Formula & Space group & Theory & Computed energy band gap [eV] \\
\hline
orthorhombic MgPtTiO$_4$ & Imma, orthorhombic & PBEsol & 0.00 \\